| Formula | Case | Method | Remark | Thermochemical threshold at 0 K [eV] |
|---|---|---|---|---|
| the gas-phase ion-pair formation e⁻ + CF3CH2 → CF3⁺ + CH2⁻ + e⁻ | parent molecule: 2,2,2-trifluoroethyl radical | ωB97M-V//ωB97X-D3(BJ) | not checked against measurements | 12.90 |
| gas-phase ion-pair formation e⁻ + GeH2(NCMe) → GeH2⁻ + MeCN⁺ + e⁻ | NCMe: acetonitrile | B2GP-PLYP-D3(BJ)//ωB97X-D3(BJ) | not checked against measurements | 11.75 |
| dissociative attachment process e + SiOCl → Cl + SiO⁻ in the gas phase | - | ωB97M-V//ωB97X-D3(BJ) | not checked against measurements | 1.76 |
| the gas-phase dissociative electron attachment e⁻ + Si(OH)3(OEt) → Si(OH)3 + OEt⁻ | - | r2SCAN-D4//ωB97X-D3(BJ) | not checked against measurements | 3.43 |
| the gas-phase dissociative electron attachment e⁻ + Mo(CO)4(NMe3) → Mo(CO)3(NMe3)⁻ + CO | - | B2GP-PLYP-D3(BJ)//ωB97X-D3(BJ) | not checked against measurements | 0.87 |
| the gas-phase ion-pair formation e⁻ + Sb(vinyl)Cl2 → Sb(vinyl)Cl⁺ + Cl⁻ + e⁻ | - | ωB97M-V//ωB97X-D3(BJ) | not checked against measurements | 7.55 |
| the gas-phase ion-pair formation e⁻ + SiMeCl3 → SiMeCl2⁺ + Cl⁻ + e⁻ | - | r2SCAN-D4//ωB97X-D3(BJ) | not checked against measurements | 8.47 |
| ionizing collision of an electron with a free SiH(NSi₂H₆) molecule producing Si(NSi₂H₆) + H⁺ + 2e | - | ωB97M-V//ωB97X-D3(BJ) | not checked against measurements | 16.70 |
| the gas-phase dissociative ionization e⁻ + AlBr3(NHMe2) → AlBr2(NHMe2)⁺ + Br + 2 e⁻ | - | B2GP-PLYP-D3(BJ)//ωB97X-D3(BJ) | not checked against measurements | 10.37 |
| gas-phase dissociative electron attachment e⁻ + SiMeBr → SiBr⁻ + CH3 | - | PBE0-D3(BJ)//ωB97X-D3(BJ) | not checked against measurements | 1.59 |
| ionizing collision of an electron with a free TiCl₃(NH₃) molecule producing TiCl₂(NH₃) + Cl⁺ + 2e | - | ωB97M-V//ωB97X-D3(BJ) | not checked against measurements | 17.40 |
| gas-phase dissociative electron attachment e⁻ + 1,3,5-C6H3F3 → C6H2F3 (SMILES Fc1[c]c(F)cc(F)c1) + H⁻ | parent molecule: 1,3,5-trifluorobenzene | CCSD(T)//ωB97X-D3(BJ) | not checked against measurements | 4.35 |
| the gas-phase dissociative electron attachment e⁻ + TiFCl3 → TiCl3 + F⁻ | - | PBE0-D3(BJ)//ωB97X-D3(BJ) | not checked against measurements | 2.10 |
| dissociative attachment process e + AsOI₂ → I + AsOI⁻ in the gas phase | - | CCSD(T)//ωB97X-D3(BJ) | not checked against measurements | -1.62 |
| gas-phase dissociative electron attachment e⁻ + Mg(EtCp) → Mg + EtCp⁻ | - | r2SCAN-D4//ωB97X-D3(BJ) | not checked against measurements | 0.43 |
| process AuI(g) + e⁻ → Au(g) + I⁺(g) + 2e⁻ | - | PBE0-D3(BJ)//ωB97X-D3(BJ) | not checked against measurements; includes a large, rough spin-orbit shift | 12.70 |
| dissociative attachment process e + SiOFBr → F + SiOBr⁻ in the gas phase | - | PBE0-D3(BJ)//ωB97X-D3(BJ) | not checked against measurements | 2.72 |
| the gas-phase dissociative electron attachment e⁻ + PH2(NEt2) → PH2⁻ + NEt2 | - | PBE0-D3(BJ)//ωB97X-D3(BJ) | not checked against measurements | 1.47 |
| the gas-phase dissociative ionization e⁻ + iPr-fmd → CH3CHNCHNCH(CH3)2⁺ + CH3 + 2 e⁻ | parent molecule: the neutral radical of the N,N'-diisopropylformamidinato ligand | r2SCAN-D4//ωB97X-D3(BJ) | not checked against measurements | 9.19 |
| formation of the NH₂⁺ fragment ion via e⁻ + Sb(NH₂) → Sb + NH₂⁺ + 2e⁻ in the gas phase | - | B2GP-PLYP-D3(BJ)//ωB97X-D3(BJ) | not checked against measurements; a ground state's spin is unsure | 13.41 |
| electron-induced dipolar dissociation of gaseous SiF₂ClI into I⁻ and SiF₂Cl⁺ | - | PBE0-D3(BJ)//ωB97X-D3(BJ) | not checked against measurements | 8.96 |
| dissociative electron capture by gaseous AgCl(CO) to give Ag(CO) + Cl⁻ | - | ωB97M-V//ωB97X-D3(BJ) | not checked against measurements | 0.69 |
| the gas-phase dissociative ionization e⁻ + SiF4(NH3) → SiF3(NH3)⁺ + F + 2 e⁻ | - | B2GP-PLYP-D3(BJ)//ωB97X-D3(BJ) | not checked against measurements | 12.25 |
| the gas-phase dissociative electron attachment e⁻ + CuHCl → CuCl + H⁻ | - | r2SCAN-D4//ωB97X-D3(BJ) | not checked against measurements | 1.03 |
| formation of the CHFC⁺ fragment ion via e⁻ + CHF=CH → CHFC⁺ + H + 2e⁻ in the gas phase | parent molecule: 2-fluorovinyl radical | r2SCAN-D4//ωB97X-D3(BJ) | not checked against measurements | 15.14 |
| ionizing collision of an electron with a free Si₂H₅Cl molecule producing Si₂H₅ + Cl⁺ + 2e | parent molecule: chlorodisilane | B2GP-PLYP-D3(BJ)//ωB97X-D3(BJ) | not checked against measurements | 17.34 |
| the gas-phase dissociative electron attachment e⁻ + BFBr → BF + Br⁻ | - | B2GP-PLYP-D3(BJ)//ωB97X-D3(BJ) | not checked against measurements | -1.11 |
| the gas-phase dissociative electron attachment e⁻ + Rh(C4H6) → Rh⁻ + 1,3-C4H6 | ligand: butadiene | ωB97M-V//ωB97X-D3(BJ) | not checked against measurements; an atom's spin-orbit lowering may be too small | 1.09 |
| the gas-phase dissociative electron attachment e⁻ + AlMe2(OCH2CF3) → AlMe2 + OCH2CF3⁻ | - | PBE0-D3(BJ)//ωB97X-D3(BJ) | not checked against measurements | 2.57 |
| gas-phase ion-pair formation e⁻ + CuCl(NMe3) → CuCl⁻ + NMe3⁺ + e⁻ | - | r2SCAN-D4//ωB97X-D3(BJ) | not checked against measurements | 8.00 |
| dissociative attachment process e + ClF₃ → F + ClF₂⁻ in the gas phase | - | CCSD(T)//ωB97X-D3(BJ) | not checked against measurements | -2.79 |
| the gas-phase dissociative electron attachment e⁻ + Hf(SiMe3)Cl3 → HfCl3⁻ + SiMe3 | - | B2GP-PLYP-D3(BJ)//ωB97X-D3(BJ) | not checked against measurements | 1.47 |